Simulation summary

crystal & symmetry & theory & result \\
\hline
Ga$_{2}$AlTe$_{4}$ & Fmm2 & r2SCAN meta-GGA & electronic density of states near the Fermi level (within about 0.4 eV) 0.206 states/eV per atom \\
Ni$_{3}$Sn$_{2}$Bi & Cmcm & BEEF-vdW & mean atomic volume 19 A^3/atom \\